Calculated properties

At the PBEsol at r²SCAN's lattice level, a pair made of O-site N and a vacancy on the Zn sublattice in zinc oxide (C1 geometry, q = +1) (remark: the defect's name may not fit its relaxed structure) shows a bond length N-O (at the defect) of 1.245 Å. According to r2SCAN meta-GGA, a pair made of Ga-site Li and O-site N in monoclinic gallium oxide (+1 charge state, on 3-fold oxygen and 4-fold gallium sites, in C1 symmetry) has a bond length N-O (at the defect) of 1.278 Å, a mean distance from Li to 2 O neighbours (for the defect's Li) of 1.789 Å and a net spin moment of 2 μB.